Crystal; Space group; System; Method; Remark; Result; observed
tetragonal CoMg4; I4/m; Li_Mg, 1 in 20; vdW-DF-C09; -; density of states within about 0.4 eV of the Fermi level 0.638 states/eV per atom; -
monoclinic Sn3Ba2S8; C2/m; -; HSE06 hybrid DFT; -; "calculated widest gap near the Fermi level 1.953 eV; calculated gap between filled and empty levels 1.953 eV"; -
monoclinic AgFeKF6 (100); C2; 5.9 Å film; DFT (PBEsol); -; largest spin moment on one atom 3.496 μB; -
orthorhombic Mo4Ta2BC3; Amm2; -; HSE06 hybrid DFT; -; density of states within about 0.4 eV of the Fermi level 0.425 states/eV per atom; -
orthorhombic dicadmium stannate; -; Se_O (5-fold site), 1 in 16; DFT (PBEsol); -; substitution energy 2.9 eV; -
orthorhombic Bi2PdCs2; Cmcm; -; r2SCAN meta-GGA; -; calculated smallest direct gap 1.028 eV; -
tetragonal Ni4CaSb2; I4/mcm; -; HSE06 hybrid DFT; doubtful: it includes the strain energy of another functional's geometry; formation energy -0.4 eV/atom; -
Ni3In; P63/mmc; Pt substituting for Ni, 1 in 18; HSE06 hybrid DFT; doubtful: the cells may differ in a second way, such as a distortion that only some of them made, so their differences needn't come from the stated change; "density of states within about 0.4 eV of the Fermi level 0.273 states/eV per atom; spin polarisation near the Fermi level -13.11 %; net spin moment of the cell 12.04 μB; largest spin moment on one atom 0.908 μB"; -
orthorhombic Cd6SSe2Te3; Pmm2; neutral Te_Se, 24-atom cell, from the pure elements; DFT (PBEsol); -; formation energy 0.4 eV; -
tetragonal GaBSi4P2; I-4; -; r2SCAN meta-GGA; -; volume 17 Å³/atom; -
hexagonal SnCu2Sr; P63/mmc; -; PET-OMAD-S (machine-learned potential); -; lowest optical phonon at the zone centre (negative if imaginary) 40.81 cm⁻¹; -
tetragonal HfY4C4N; I4/m; -; PET-OMat-S (machine-learned potential); -; "shear modulus (Hill average) 83.49 GPa; Young's modulus (Hill average) 208.9 GPa; elastic constant C11 258.9 GPa; elastic constant C12 91.33 GPa; elastic constant C13 77.21 GPa; elastic constant C33 251.8 GPa"; -
SrIn2I4; C2/m; (110) surface, 13.3 Å film; r2SCAN meta-GGA; -; electron affinity 2.6 eV; -
Sc2AsSe; -; (11-20) film, about 10 Å thick ({110} on the underlying cubic axes), with Bi for the outermost Sc; DFT-LDA; -; work function 4.0 eV; -
tetragonal Ga5YLa4 (101); P4/mmm; 7.2 Å film; DFT-LDA; -; work function 3.5 eV; -
rhombohedral InLi2NaF6; R3; neutral V_Li (site 2 of 2), 40-atom cell, from the pure elements; vdW-DF2; doubtful: it includes the strain energy of another functional's geometry; formation energy 7.4 eV; -
RuRh2NiAl4; Amm2; Li substituting for Ni, 1 in 4; PET-OMat-S (machine-learned potential); -; substitution energy 0.8 eV; -
orthorhombic stannous telluride (SnTe); Pnma; -; HISS; -; "calculated widest gap near the Fermi level 0.759 eV; calculated gap between filled and empty levels 0.759 eV"; SnTe (rock salt): band gap = 0.18 eV (300 K, direct)
NaRhF6; Fm-3m; (001) surface, 4.2 Å film; r2SCAN meta-GGA; -; net magnetic moment 0.2 μB/atom; -
monoclinic Cd2Sr3P4; C2/m; Si_P (8-fold site), 1 in 16; PET-OMat-S (machine-learned potential); -; substitution energy 1.3 eV; -
monoclinic AlGa2P2Sb (010); Cm; 8.0 Å film; SCAN; -; ionization energy 5.4 eV; -
monoclinic Cu2KRb3P2; Pm; -; r2SCAN+rVV10; -; "calculated widest gap near the Fermi level 1.301 eV; calculated gap between filled and empty levels 1.301 eV"; -
AgIn6Au5Sn3; P1; neutral Au-on-In antisite (site 5 of 6), 30-atom cell, from the pure elements; SevenNet-0 (machine-learned potential); -; formation energy 0.5 eV; -
half-Heusler ErAuSn; F-43m; -; DFT (PBEsol); -; net magnetic moment 0.9 μB/atom; -